First-principles data

formula	symmetry	functional	theoretical VBM–CBM gap [eV]
tetragonal Sr2HfRuO6 (strontium hafnium ruthenium oxide)	P4/mmm	PBE	0.00